First-principles data

When a monoclinic zirconia(001) slab (P2<sub>1</sub>/c) (8.0 Å slab) is calculated with PBE, the average nearest-neighbour interatomic distance is 2.007 Å, the film thickness t from the outermost nuclear positions is 7.310 Å and the minimum nearest-neighbour distance is 1.980 Å.

We ran PBEsol on the (11-20) surface of CSi2 (P3m1) (8.0 Å film) and found that its mean density of states in a window of roughly ±0.2 eV centred on E<sub>F</sub> is 0.197 states/eV per atom.

We ran EAM (force field) on a L11 NiCu(10-10) slab (R-3m) (4.3 Å slab) and found that its surface energy is 1.82 J m⁻².

We ran PBE+D3(BJ) on cubic sodium sulfide and found that its calculated largest energy gap near the Fermi level is 2.545 eV and its calculated gap between the highest occupied and lowest unoccupied levels is 2.545 eV.

We ran PBEsol on Ge at the Ga position in AgGaNBr (R3m) (1 out of 7) and found that its substitution energy E<sub>sub</sub> is 1.27 eV.

We ran PBEsol on Si<sub>9</sub>C (R3m) and found that its mean density of states in a window of roughly ±0.4 eV centred on E<sub>F</sub> is 0.084 states/eV per atom.

We ran PBEsol on CdZnSe<sub>2</sub> (Cm) and found that its ΔH<sub>f</sub> is -0.60 eV atom⁻¹.

We ran LDA on WMoSeTe<sub>2</sub>S (P3m1) (remark: doubtful: it includes the strain energy of another functional's geometry) and found that its mixing energy relative to WMoSeTe<sub>3</sub> and WMoSeS<sub>3</sub> in the P3m1 structure is 36.20 meV/atom.

We ran r²SCAN+rVV10 on a two-dimensional structure of SnHfO<sub>3</sub> (R-3) (thickness 1 layer) (remark: doubtful) and found that its CBM effective mass is 3.58 mₑ.

We ran PET-MAD-S 1.6 (machine-learned potential) on a PtAgCuZn(110) slab (Pmm2) (8.9 Å slab) and found that its surface energy is 1.14 J m⁻².

When Sc<sub>2</sub>InN<sub>3</sub> (Immm) is calculated with AM05, the calculated largest energy gap near the Fermi level is 1.060 eV and the calculated gap between the highest occupied and lowest unoccupied levels is 1.060 eV.

When a two-dimensional structure of MoSeTe is calculated with LDA (remark: doubtful), the conduction band minimum below the vacuum level is 5.07 eV.